Ti2B2C (R-3m); DFT-r2SCAN; volume per atom: 9 Å³/atom
B5CN4 (Imma); a learned potential, on a structure that the potential relaxed and DFT didn't; volume after relaxation with a machine-learning interatomic potential instead of DFT: 9.12 Å³/atom; ΔE_f with both energy and relaxation from an ML potential instead of DFT: -0.944 eV atom⁻¹; energy relative to competing phases from a machine-learning potential, on a geometry optimized with the potential but not with DFT: 139 meV per atom
Mg2RhSi2 (C2/m); DFT-r2SCAN; phonon-limited resistivity at 300 K along the most conductive direction (r2SCAN, with any spin-orbit correction): 13.10 μΩ cm
TaVO5 (Cc); r2SCAN+U; ΔH_f: -2.7 eV atom⁻¹